According to PBEsol, the band of the antisymmetric N-H stretch of hydrogen-bonded NH2 bonded to Si (the lower in wavenumber of 2 such; 3 modes per cell) at the reacting site after the step N-MoF5* + N2H4 → N-MoF4(NHNH2)* + HF (earlier: MoF6 binds at N-H and loses F as HF; one surface proton had also moved) on β-Si3N4(0001) with 6.0 NH2 and 6.0 NH per nm² (1.5 nm² cell) (remark: the product may have lower forms) has an average length of the bonds undergoing the stretching vibration of 1.026 Å.
At the ωB97M-V//r²SCAN+rVV10 level, the reaction [C4H8O]H* + Ru(EtCp)2 → [C4H8O]Ru(EtCp)* + EtCpH (Ru(EtCp)2 = bis(ethylcyclopentadienyl)ruthenium) at a full inhibitor layer of butanal (bound by butanal + H* → C4H9O*; 3.0 per nm²) on hydroxylated monoclinic ZrO2 (-111) surface with a bridging OH density of 4.5 nm⁻² (1.33 nm² supercell) (remark: not checked against measurements) shows a ΔE_rxn (separated reactants → adsorbed products) of 1.12 eV.
At the r²SCAN+rVV10 level, polar orthorhombic (Pca21) ZrO2 with Ce on 6.25% of the cation sites ((111) film at -2% biaxial strain, one quasi-random Zr30Ce2O64 cell, uniform polarization reversal with oxygen crossing the cation planes, through Pbcm) (remark: this method missed its lab check; real films switch at far lower fields) shows an intrinsic Ec from the steepest slope of the path (forward) of 12.7 MV/cm and a theoretical intrinsic coercivity from the steepest slope of the polarization-reversal path, backward of 12.1 MV/cm.
At the rev-vdW-DF2 level, Ta(CH3O)2N on N-terminated ε-TaN(10-11) shows a net Bader charge of the adsorbate of -0.82 e, a ΔΦ_ads at an area of 1.12 nm² per adsorbate of -0.47 eV and an ω_max of the adsorbate (harmonic) of 3014 cm^-1.
At the LC-ωPBE-D3(BJ)/SMD//B3LYP-D4 level, the wet-etch step in which HF and H3O⁺ in water jointly break the Ge-O bond of the GeO2 cluster model Ge(OH)3-OGeH3 (associative reaction path, 1 M etchant as a preformed complex, 3 added explicit waters) (remark: this method missed its lab check) shows a Gibbs energy change ΔG for forming the prereaction complex from the separated reactants at 25 °C of 20.5 kJ/mol, a ΔG_TS1 vs. isolated reactants (Ge–F bond making plus 2 H transfers, T = 25 °C) of 41.8 kJ/mol, a Gibbs free energy of the first intermediate (adduct) relative to the separated reactants at 25 °C of 15.1 kJ/mol, a ΔG(separated reactants → TS2) at 25 °C with 2 H transfers in TS2 of 22.8 kJ/mol, a G(INT2, adduct) − G(separated reactants) at 25 °C of 10.5 kJ/mol and a Gibbs free energy change from the isolated reactants to transition state 3 (germanium–oxygen bond scission) at 25 °C of 33.4 kJ/mol.
According to r²SCAN, an O atom (neighbours Ga at 1.80 Å (which has 4 O), In at 2.13 Å (6 O), In at 2.23 Å (5 O), Zn at 2.36 Å (4 O); 2.6 Å from the defect) at an O vacancy holding two H (charge 0; as two H on metals; the missing O was bonded to 2 In and 1 Zn; nearest metals In at 2.0 Å, Zn at 2.3 Å, In at 2.4 Å, Ga at 2.8 Å and Ga at 3.4 Å) in non-crystalline In–Ga–Zn oxide with [In]:[Ga]:[Zn] = 3:2:1 (remark: such values missed their lab check; a learned potential made the glass) has a ¹⁷O quadrupole coupling constant (C_Q) of -3.53 MHz and an EFG asymmetry parameter η of 0.71.
At the rev-vdW-DF2 level, an ordered monolayer of the thiol C12H26S (R-SH → RS* + ½ H2, R = dodecyl) on bare Ir(111) (4.49 molecules per nm², 2 per cell) (remark: not checked against measurements; a thicker slab probably binds a little more strongly) shows a per-molecule reaction energy ΔEr (from the uncoated surface and gaseous reactant, ΔEr < 0 favorable) of -2.70 eV and a monolayer formation energy per unit area from the uncoated surface and the gas (negative if favourable) of -12.1 eV/nm².
At the scalar-relativistic r²SCAN level, a two-atom system of uncharged Mo and Pd in free space (lowest-energy electronic state found) shows an energy of the next electron configuration found above the lowest at 0.3 Å separation of 0.77 eV, an energy of the next electron configuration found above the lowest at 0.35 Å separation of 0.16 eV, an energy of the next electron configuration found above the lowest at 0.4 Å separation of 0.36 eV, an energy of the next electron configuration found above the lowest at 0.45 Å separation of 0.05 eV, an energy of the next electron configuration found above the lowest at 0.5 Å separation of 0.20 eV and an energy of the next electron configuration found above the lowest at 0.6 Å separation of 0.06 eV.